Compound; Symmetry; System; Functional; Remark; Result
SnGe3; I-42d; neutral Ge-site vacancy (V(Ge)) (next to 2 Ge and 2 Sn), 32-atom cell, Ge-rich; PET-OMat-S (machine-learned potential); -; defect formation energy 1.78 eV
Mn2Ag2AlS6; -; (010) film, about 10 Å thick (on the ordered crystal's own axes); HSE06 hybrid DFT; -; net spin moment 0.64 μB per atom
V3PtRh4; Amm2; -; DFT (PBEsol); -; average volume per atom 13.4 Å3/atom
SnSi3CGe3; R3m; -; PET-OMat-S (machine-learned potential); without LO-TO splitting; maximum zone-center phonon frequency (no LO-TO splitting) 704 cm^-1
Cu2Al(001) surface; I41/amd; 22.2 Å film; DFT (PBEsol); -; density of electronic states g(E) within roughly 0.2 eV on either side of the Fermi level 0.290 states/eV per atom
Na2UO3; C2/m; -; r2SCAN meta-GGA; -; net spin moment 0.33 μB per atom
NdZnAsO; P4/nmm; -; PBEsol+U; -; net spin moment 0.75 μB per atom
KHS; Cmcm; (100) surface, 4.6 Å film; WC; -; electron affinity (EA) 1.44 eV
pyrite-type GeN2; Pa-3; -; HSE06 hybrid DFT; -; "calculated largest gap near E_F 4.027 eV; calculated energy gap between occupied and unoccupied states 4.027 eV"
TiGeO4; Pmmm; substitutional Hf impurity at the Ti site (Hf(Ti)) (site 1 of 2), 1 in 8; HSE06 hybrid DFT; -; "calculated largest gap near E_F 3.174 eV; calculated energy gap between occupied and unoccupied states 3.174 eV"
CoPtNiAl(11-20) surface; R3m; 5.4 Å film; r2SCAN meta-GGA; doubtful: it includes the strain energy of another functional's geometry; specific surface energy 1.65 J/m²
Ba2YbReO6; Fm-3m; substitutional As impurity at the O site (As(O)), 1 in 24; r2SCAN+SOC; doubtful: the run may have ended in a false, metastable or unconverged electronic or spin state; density of electronic states g(E) within roughly 0.4 eV on either side of the Fermi level 1.101 states/eV per atom
Pt6Ag5(100) surface; C2/m; 14.7 Å film; HSE06 hybrid DFT; -; density of electronic states g(E) within roughly 0.2 eV on either side of the Fermi level 0.489 states/eV per atom
V3Cu2; I4/mmm; (001) surface, 13.7 Å film; HSE06 hybrid DFT; -; calculated energy band gap 0.00 eV
AgBGeO4; I-4; neutral B-site vacancy (V(B)), 28-atom cell, from the pure elements; SevenNet-l3i5 (machine-learned potential); -; defect formation energy 7.11 eV
MgYO4; Cm; -; TASK; doubtful: the average over energy may be far from the value at the Fermi level itself, and can even change the other way; density of electronic states g(E) within roughly 0.4 eV on either side of the Fermi level 0.674 states/eV per atom